Simulation summary

crystal; symmetry; case; method; result
GeSi3O8; P2/m; -2% (010) biaxial strain; DFT (PBEsol); "maximum first-shell bond length around germanium 1.878 Å; perpendicular strain ε⊥ along the (010) normal 1.187 %"
Pt2GeSi; Pmc21; under uniaxial strain of +1.2% in the [001] direction; DFT (PBEsol); "maximum first-shell bond length around germanium 2.961 Å; mean transverse strain ε_trans -0.406 %"
Si2GeO6; C222; +1.5% biaxial strain in the (001) plane; DFT (PBEsol); "maximum first-shell bond length around germanium 1.734 Å; perpendicular strain ε⊥ along the (001) normal -1.909 %"
Ge3Si3C2; Pmm2; +2.4% biaxial strain in the (001) plane; DFT (PBEsol); "maximum first-shell bond length around germanium 2.398 Å; perpendicular strain ε⊥ along the (001) normal -2.201 %"
Sn2HfGeO8; Cmm2; under uniaxial strain of -3% in the [100] direction; DFT-LDA; "maximum first-shell bond length around germanium 1.934 Å; mean transverse strain ε_trans 0.639 %"